Na2PtH2 (space group I4/mmm) was studied in r²SCAN, where its net spin moment equals 0.00 μ_B/atom.
Within r²SCAN, monoclinic Ir2NbB2 (space group Cc) is found to have a net spin moment of 0.00 μ_B/atom.
Within r²SCAN, tetragonal Pd7Ca4Ge6 (space group I4/mmm) is found to have a net spin moment of 0.00 μ_B/atom.
Within r2SCAN+rVV10, cubic WThN3 (space group Pm-3m) is found to have a net spin moment of 0.00 μ_B/atom.
YbGa4 (space group I4/mmm) was studied in r²SCAN, where its net spin moment equals 0.00 μ_B/atom.
Cs2SeF6 (space group Fm-3m) was studied in r2SCAN+rVV10, where its net spin moment equals 0.00 μ_B/atom.
Within r²SCAN, cubic Nb6Zr2C7 (space group P4_332) is found to have a net spin moment of 0.00 μ_B/atom.
NbMo2Be (space group P42/mmc) was studied in r2SCAN+rVV10, where its net spin moment equals 0.00 μ_B/atom.
Within r²SCAN, tetragonal PdBaH2 (space group P4/mmm) is found to have a net spin moment of 0.00 μ_B/atom.
Within r2SCAN+rVV10, rhombohedral Sb2PoTe2 (space group R-3m) is found to have a net spin moment of 0.00 μ_B/atom.
Fr2PoO3 (space group P21/c) was studied in r²SCAN, where its net spin moment equals 0.00 μ_B/atom.
TiRuH3 (space group Cmcm) was studied in r²SCAN, where its net spin moment equals 0.00 μ_B/atom.
η-Ti3N2 (space group R-3m) was studied in r2SCAN+rVV10, where its net spin moment equals 0.00 μ_B/atom.
monoclinic AcNa3I6 (space group C2) was studied in r2SCAN+rVV10, where its net spin moment equals 0.00 μ_B/atom.
cubic Th5La3 (space group Im-3m) was studied in r2SCAN+rVV10, where its net spin moment equals 0.00 μ_B/atom.
cubic PdTa6Sb (space group Pm-3) was studied in r²SCAN, where its net spin moment equals 0.00 μ_B/atom.
Within r²SCAN, tetragonal ordered LiSn0.5Ge0.5 (space group I4/mmm) is found to have a net spin moment of 0.00 μ_B/atom.
Within r²SCAN, orthorhombic Na2Cs (space group Imma) is found to have a net spin moment of 0.00 μ_B/atom.
Within r²SCAN, RhCu7Be8 (space group Pm-3m) is found to have a net spin moment of 0.00 μ_B/atom.
monoclinic lithium hydrogen sulfide (space group Cc) was studied in r2SCAN+rVV10, where its net spin moment equals 0.00 μ_B/atom.
Within r²SCAN, rhombohedral IrLiO3 (space group R3c) is found to have a net spin moment of 0.00 μ_B/atom.
Within r²SCAN, rhombohedral BaLiCl3 (space group R-3c) is found to have a net spin moment of 0.00 μ_B/atom.
Within r2SCAN+rVV10, orthorhombic SbAsO3 (space group Pca2_1) is found to have a net spin moment of 0.00 μ_B/atom.
monoclinic Ba3Tl2I8 (space group C2) was studied in r2SCAN+rVV10, where its net spin moment equals 0.00 μ_B/atom.
Within r²SCAN, monoclinic Sn4Hg6Na3F23 (space group C2) is found to have a net spin moment of 0.00 μ_B/atom.
Within GGA-PBE, cubic Be2PtLi (space group Fm-3m) is found to have a net spin moment of 0.00 μ_B/atom.
Li2AgP (space group P63/mmc) was studied in HSE, where its net spin moment equals 0.00 μ_B/atom.
ScIn(PO4)2 (space group I-4m2) was studied in r²SCAN, where its net spin moment equals 0.00 μ_B/atom.
Within HSE, sillimanite (Al2SiO5) (space group Pnma) is found to have a net spin moment of 0.00 μ_B/atom.
monoclinic LiKSeO3 (space group Cc) was studied in r²SCAN, where its net spin moment equals 0.00 μ_B/atom.
Within r2SCAN+rVV10, tetragonal AgCs2GeBr4Cl2 (space group I4/mmm) is found to have a net spin moment of 0.00 μ_B/atom.
Within r²SCAN, hexagonal PtNaP (space group P-6m2) is found to have a net spin moment of 0.00 μ_B/atom.